r2SCAN predicts that TlHfS2Cl (space group P21/m, #11) (+3% strain along the [010] axis, no transverse cell relaxation) has a ⟨dNN⟩ of 2.635 Å, a minimum distance from S to its nearest neighbors of 2.522 Å and a maximum first-shell bond length around sulfur of 2.630 Å.
MS2 predicts that Hf2TaCN2 (space group I4mm, #107) (remark: doubtful: it includes the strain energy of another functional's geometry) has a formation energy of -1.3 eV/atom.
MACE-MPA-0 (machine-learned potential) gives Sr2PtZn (space group R3m, #160) an average volume per atom of 33 Å^3/atom.
PET-MAD-S 1.6 (machine-learned potential) predicts that LaIrAs (space group I41md) (-1% biaxial strain in the (100) plane) has an average volume per atom of 22 Å^3/atom.